DFT results

Calculations on a surface Ru atom (bonded to H and 9 Ru; 1.2 Å below the adsorbate-free surface's top heavy atom) beside intact adsorbed 2,2,6,6-tetramethyl-3,5-heptanedione (enol) on Ru(0001), with a quarter layer of O in hcp hollows (2×2) (coverage 0.57 per nm²) with PBEsol ΔSCF on r²SCAN+rVV10 geometries (remark: its lab check passed, but had no case like this) yield a core-level Ru 3d5/2 binding energy (from the Fermi level, calibrated to one measured line) of 279.57 eV and a core-level Ru 3d5/2 binding-energy shift (relative to the substrate's own line) of -0.42 eV.